First-principles data

When NaCaSbO₄ (P4₁22, tetragonal) is calculated with r2SCAN meta-GGA, the bulk modulus is 84 GPa.

When BaGeC (Immm, orthorhombic) is calculated with r2SCAN meta-GGA, the bulk modulus is 53 GPa.